Compound, Space group, Theory, Result
Co₂FeP₆, Pnnm, r2SCAN meta-GGA, V/N 12.8 Å³/atom
Be₂LiF₅, Ccc2, "r2SCAN, of the electrons alone, at long wavelengths", birefringence Δn 0.007; index of refraction 1.309
TiInCsCl₆, F-43m, the Bethe-Salpeter equation (on r2SCAN's bands), BSE binding energy of the lowest singlet exciton 0.493 eV; singlet–triplet energy gap ΔEST 68.6 meV
MgLi₂Cl₄, R-3, r2SCAN meta-GGA, ΔHf -2.06 eV atom⁻¹
Tl₂TeCl₆, R-3, G₀W₀@r2SCAN, theoretical difference between the direct and fundamental G0W0 band gaps without excitonic effects 0.20 eV
BeZr₂N, Cmcm, r2SCAN+rVV10, calculated density 6.13 g/cc; decomposition energy (negative if stable) 83 meV atom⁻¹; cohesion energy 6.22 eV atom⁻¹; electronic density of states at the Fermi level N(EF) 0.37 per eV per atom
InVO₄ (indium vanadate), I4₁/amd, "r2SCAN, of the electrons alone, at long wavelengths", index of refraction 2.108; birefringence Δn 0.136
Th2SnPo, R-3m, r2SCAN meta-GGA, calculated density 9.66 g/cc; decomposition energy (negative if stable) 38 meV atom⁻¹; cohesion energy 5.10 eV atom⁻¹; electronic density of states at the Fermi level N(EF) 0.62 per eV per atom